Calculated properties

Formula, Symmetry, Case, Functional, Remark, Result
TaSe2, "P-6m2, #187", -, BEEF-vdW, -, N(E) within ~0.4 eV of EF 0.671 states/eV per atom
In5N2As3, Cm, -, r²SCAN, -, N(E) within ~0.4 eV of EF 0.039 states/eV per atom
ζ-Sn3Cu10, "P63/m, #176", "Au replacing Cu (site 2 of 4), 1 of 20 replaced", HSE06, -, N(E) within ~0.4 eV of EF 0.184 states/eV per atom
FeIn15Pt8, "F-43m, #216", -, TM, -, N(E) within ~0.4 eV of EF 0.466 states/eV per atom; spin polarisation near the Fermi level -16.38 %; highest spin magnetic moment among all atomic sites 3.114 μ_B
Al3Pd, "Pnma, #62", "Sn replacing Al (9-fold site), 1 of 24 replaced", r²SCAN, -, N(E) within ~0.4 eV of EF 0.244 states/eV per atom
Al4CoRh2, "P4/mmm, #123", "neutral Al-site vacancy, 28-site supercell", r²SCAN, -, N(E) within ~0.4 eV of EF 0.367 states/eV per atom
CuAg7, "I4/mmm, #139", "neutral Cu self-interstitial, 32-site supercell", HSE06, -, N(E) within ~0.4 eV of EF 0.237 states/eV per atom
ZnPd14Sc, "P4/mmm, #123", "Au replacing Pd (site 2 of 5), doped with 3.57% gold", LDA, -, N(E) within ~0.4 eV of EF 1.088 states/eV per atom
In3La9O2, "P-3m1, #164", "Sn replacing In (site 2 of 2), 1 of 6 replaced", HSE06, -, N(E) within ~0.4 eV of EF 0.690 states/eV per atom
Bi5InLa2, "Cmmm, #65", "Ag replacing In, 1 of 4 replaced", r²SCAN, -, N(E) within ~0.4 eV of EF 0.577 states/eV per atom
Pt2B, "P63/mmc, #194", "Li replacing Pt, 1 of 16 replaced", r²SCAN, -, N(E) within ~0.4 eV of EF 0.414 states/eV per atom
Al2Cu2Co, "I4mm, #107", "Ni replacing Co, 1 of 5 replaced", r²SCAN, -, N(E) within ~0.4 eV of EF 0.372 states/eV per atom; spin polarisation near the Fermi level -16.45 %; net spin magnetic moment per cell 3.77 μ_B; highest spin magnetic moment among all atomic sites 1.083 μ_B
SnVHf2S8, "P2/m, #10", -, vdW-DF-C09, -, N(E) within ~0.4 eV of EF 0.326 states/eV per atom; spin polarisation near the Fermi level 74.81 %; highest spin magnetic moment among all atomic sites 1.087 μ_B
WB, C2/c, "Br substituting for B, 1 in 14", r2SCAN+SOC, -, N(E) within ~0.4 eV of EF 0.356 states/eV per atom
Y6Te3Se2, "C2/m, #12", -, PBEsol, -, N(E) within ~0.4 eV of EF 0.610 states/eV per atom
AlTi2C MAX phase, -, "Sb replacing Al, 1 of 8 replaced", r²SCAN, -, N(E) within ~0.4 eV of EF 0.359 states/eV per atom
Y2SbTe, "R-3m, #166", "neutral Sb-site vacancy, 28-site supercell", r²SCAN, -, N(E) within ~0.4 eV of EF 0.457 states/eV per atom
Al5Rh2, "P63/mmc, #194", -, PBEsol, -, N(E) within ~0.4 eV of EF 0.175 states/eV per atom
CuNi2Sb, "Fm-3m, #225", "neutral Cu-site vacancy, 32-site supercell", HSE06, -, N(E) within ~0.4 eV of EF 0.349 states/eV per atom
Ta3TeS, "Cmcm, #63", -, r2SCAN+D3(BJ), -, "N(E) within ~0.4 eV of EF 0.574 states/eV per atom; E_mix (ref. Ta3Te2 and Ta3S2, both I4/mmm) -7.233 meV per atom"
Nb3Bi, Pm-3n, -, PBEsol, -, N(E) within ~0.4 eV of EF 0.660 states/eV per atom
Hf4SnC2Bi, P-6m2, -, HISS, doubtful, N(E) within ~0.4 eV of EF 0.309 states/eV per atom
AgPt3Sc4, "R-3m, #166", -, optPBE-vdW, -, N(E) within ~0.4 eV of EF 0.735 states/eV per atom
Ti3Se4, "P63/m, #176", "Ge replacing Ti, 1 of 12 replaced", r²SCAN, -, N(E) within ~0.4 eV of EF 0.631 states/eV per atom
Ag2Pd7Ba3, "C2/m, #12", "In replacing Ag, 1 of 6 replaced", r2SCAN-L, -, N(E) within ~0.4 eV of EF 0.310 states/eV per atom
Ru2BiLaO6, "R3, #146", -, TM, "doubtful: the average over energy may be far from the value at the Fermi level itself, and can even change the other way", N(E) within ~0.4 eV of EF 0.749 states/eV per atom
A15 W3Si, -, "Ge replacing Si, doped with 25% germanium", AM05, -, N(E) within ~0.4 eV of EF 0.426 states/eV per atom
Ge3BiGaTe6, "Cm, #8", "neutral Te-site vacancy (site 2 of 6), 33-site supercell", LDA, -, N(E) within ~0.4 eV of EF 0.338 states/eV per atom
Ti2HfN3, "P4/nmm, #129", "neutral Ti-on-Hf antisite, 48-site supercell", r2SCAN+SOC, -, N(E) within ~0.4 eV of EF 0.395 states/eV per atom
Co3FeB4, "Pm, #6", -, r²SCAN, -, N(E) within ~0.4 eV of EF 0.443 states/eV per atom; spin polarisation near the Fermi level -24.79 %; highest spin magnetic moment among all atomic sites 1.719 μ_B
Mn4NbTi3, "Pmmm, #47", "Cd replacing Mn (next to 4 Nb and 4 Ti), doped with 25% cadmium", PBEsol, "doubtful: the average over energy may be far from the value at the Fermi level itself, and can even change the other way", N(E) within ~0.4 eV of EF 0.874 states/eV per atom
Hf14SrSi9, "P1, #1", widely separated impurity pair, PBEsol, -, N(E) within ~0.4 eV of EF 0.531 states/eV per atom